DFT results

formula; system; theory; remark; result
Ni_6 on clean α-Al₂O₃(0001); lowest form found, unreacted with the surface; rev-vdW-DF2; "the same calculation in r2SCAN+rVV10 missed its lab check; the flat form isn't level"; "energy gain per atom on clustering of isolated adatoms (positive if clustering is favourable) 1.63 eV; E_(N−1) + E1 − EN (adsorbed clusters and isolated adatom) 2.24 eV; formation energy per atom with respect to bulk metal 1.48 eV; dissociation energy into adsorbed 4-atom and 2-atom clusters 2.20 eV; dissociation energy into adsorbed 3-atom and 3-atom clusters 2.73 eV"
3-atom manganese cluster on the (0001) surface of ruthenium; lowest form found, unreacted with the surface; PBEsol; the same calculation in r2SCAN+rVV10 missed its lab check; "energy gain per atom on clustering of isolated adatoms (positive if clustering is favourable) 0.15 eV; E_(N−1) + E1 − EN (adsorbed clusters and isolated adatom) 0.35 eV; cohesive energy per atom of the adsorbed cluster, including its bonding to the surface, vs. free atoms (positive = bound) 4.13 eV"
Ta6 cluster adsorbed on clean TiN(100); lowest form found, unreacted with the surface; r2SCAN+rVV10; "this method missed its lab check; a larger cell may hold a lower, longer shape; the program warned about an electronic state"; "energy gain per atom on clustering of isolated adatoms (positive if clustering is favourable) 2.37 eV; E_(N−1) + E1 − EN (adsorbed clusters and isolated adatom) 3.35 eV; formation energy per atom with respect to bulk metal 1.76 eV; cohesive energy per atom of the adsorbed cluster, including its bonding to the surface, vs. free atoms (positive = bound) 6.55 eV; dissociation energy into adsorbed 4-atom and 2-atom clusters 2.96 eV; dissociation energy into adsorbed 3-atom and 3-atom clusters 4.67 eV"
a 6-atom Cu cluster on α-cristobalite SiO2(101) with 4.9 Si-CH3 per nm²; lowest form found, unreacted with the surface; rev-vdW-DF2; the same calculation in r2SCAN+rVV10 missed its lab check; "energy gain per atom on clustering of isolated adatoms (positive if clustering is favourable) 1.73 eV; E_(N−1) + E1 − EN (adsorbed clusters and isolated adatom) 2.50 eV; formation energy per atom with respect to bulk metal 1.61 eV; cohesive energy per atom of the adsorbed cluster, including its bonding to the surface, vs. free atoms (positive = bound) 1.99 eV; dissociation energy into adsorbed 4-atom and 2-atom clusters 1.90 eV; dissociation energy into adsorbed 3-atom and 3-atom clusters 2.84 eV"
5-atom Mo cluster on the bare, p(2×2)-reconstructed Si(100) surface with buckled dimers; lowest form found, unreacted with the surface; r2SCAN+rVV10; "this method missed its lab check; an atom lies within the surface; rests on an intact structure that is metastable against reacting with the surface"; "energy gain per atom on clustering of isolated adatoms (positive if clustering is favourable) 0.58 eV; E_(N−1) + E1 − EN (adsorbed clusters and isolated adatom) 0.34 eV; formation energy per atom with respect to bulk metal 1.31 eV; cohesive energy per atom of the adsorbed cluster, including its bonding to the surface, vs. free atoms (positive = bound) 4.67 eV; dissociation energy into adsorbed 3-atom and 2-atom clusters 0.71 eV"
Au2 cluster adsorbed on the clean (-111) surface of monoclinic HfO₂; lowest form found, unreacted with the surface; HSE06+D3(BJ)//r2SCAN+rVV10; the same calculation in r2SCAN+rVV10 missed its lab check; "energy gain per atom on clustering of isolated adatoms (positive if clustering is favourable) 1.10 eV; E_(N−1) + E1 − EN (adsorbed clusters and isolated adatom) 2.20 eV; cohesive energy per atom of the adsorbed cluster, including its bonding to the surface, vs. free atoms (positive = bound) 2.28 eV"
5-atom antimony cluster on the (110) surface of tungsten; lowest form found, unreacted with the surface; RPBE; the same calculation in r2SCAN+rVV10 missed its lab check; "energy gain per atom on clustering of isolated adatoms (positive if clustering is favourable) -0.19 eV; cohesive energy per atom of the adsorbed cluster, including its bonding to the surface, vs. free atoms (positive = bound) 3.98 eV; dissociation energy into adsorbed 3-atom and 2-atom clusters -0.21 eV"
4-atom silver nucleus on the graphene surface; lowest form found, unreacted with the surface; PBEsol; "the same calculation in r2SCAN+rVV10 missed its lab check; a cluster changed between flat and heaped in this method; the flat form may be barely stable, or a saddle"; "energy gain per atom on clustering of isolated adatoms (positive if clustering is favourable) 1.35 eV; E_(N−1) + E1 − EN (adsorbed clusters and isolated adatom) 1.96 eV; formation energy per atom with respect to bulk metal 1.63 eV; cohesive energy per atom of the adsorbed cluster, including its bonding to the surface, vs. free atoms (positive = bound) 1.46 eV; dissociation energy into adsorbed 2-atom and 2-atom clusters 1.20 eV"
Al_3 cluster on the clean distorted cubic TaN(100) surface; lowest form found, unreacted with the surface; RPBE; "the same calculation in r2SCAN+rVV10 missed its lab check; a soft, vacancy-free slab, unlike the real crystal"; "energy gain per atom on clustering of isolated adatoms (positive if clustering is favourable) 0.17 eV; E_(N−1) + E1 − EN (adsorbed clusters and isolated adatom) 0.28 eV; formation energy per atom with respect to bulk metal 0.36 eV; cohesive energy per atom of the adsorbed cluster, including its bonding to the surface, vs. free atoms (positive = bound) 2.80 eV"
a 6-atom Ru cluster on monolayer WS2; lowest form found, unreacted with the surface; HSE06+D3(BJ)//r2SCAN+rVV10; "the same calculation in r2SCAN+rVV10 missed its lab check; its magnetic state differs between methods"; "energy gain per atom on clustering of isolated adatoms (positive if clustering is favourable) 1.13 eV; cohesive energy per atom of the adsorbed cluster, including its bonding to the surface, vs. free atoms (positive = bound) 3.58 eV"
a 5-atom Ta cluster on Cu(100); lowest form found, unreacted with the surface; RPBE; the same calculation in r2SCAN+rVV10 missed its lab check; "energy gain per atom on clustering of isolated adatoms (positive if clustering is favourable) 1.98 eV; E_(N−1) + E1 − EN (adsorbed clusters and isolated adatom) 2.40 eV; formation energy per atom with respect to bulk metal 1.68 eV; cohesive energy per atom of the adsorbed cluster, including its bonding to the surface, vs. free atoms (positive = bound) 5.79 eV; dissociation energy into adsorbed 3-atom and 2-atom clusters 2.91 eV"
In2 cluster adsorbed on clean GaN(10-10); lowest form found, unreacted with the surface; r2SCAN+rVV10; this method missed its lab check; "energy gain per atom on clustering of isolated adatoms (positive if clustering is favourable) 0.08 eV; E_(N−1) + E1 − EN (adsorbed clusters and isolated adatom) 0.16 eV; cohesive energy per atom of the adsorbed cluster, including its bonding to the surface, vs. free atoms (positive = bound) 2.40 eV"